Computed values

Crystal	Case	Functional	Remark	Bond length Cl-Si [Å]	Bond length Cl-Zr (to the surface) [Å]	Height above the adsorbate-free surface's top heavy atom [Å]
(-111)-oriented monoclinic ZrO2 after surface hydroxylation (4.5 × 10¹⁴ OH/cm² in bridging sites)	Cl atom (in ClH2Si; bonded to Si, and to Zr of the surface) of the adsorbed product of the step O-H* + SiH2Cl2 → O-SiH2Cl* + HCl, coverage 0.75 × 10¹⁴ cm⁻²	r2SCAN+rVV10	the product may have lower forms	2.31	2.69	1.1